With RPBE, we obtain for Cu substituting for Al at the asymmetric 31° grain boundary (-5 -3 4)/(-3 2 1) in θ-CuAl2 (lowest arrangement found, 3.63 antisite atoms per nm²) (remark: not checked against measurements) a mean energy of segregation per antisite defect from a substitutional lattice site in bulk CuAl₂ (negative if exothermic) of -0.56 eV.